Computed values

compound & symmetry & system & functional & remark & specific surface energy [J/m²] \\
\hline
CrRu2 & Pnma & (010) surface, 6.0 Å film & r²SCAN & doubtful & 2.4 \\
NiPt₂W & I4/mmm, tetragonal & (1 0 0) surface plane, film thickness 3.8 Å & EAM (force field) & - & 2.4 \\
RbNiBr₃ (rubidium nickel tribromide) & P6₃/mmc, hexagonal & (10-10) surface plane, film thickness 12.5 Å & PBEsol & not the ground state & 0.1 \\
Al₂Cu₃Au₂ & C2/m, monoclinic & (0 0 1) surface plane, film thickness 12.6 Å & HSE06 & doubtful: it includes the strain energy of another functional's geometry & 1.3 \\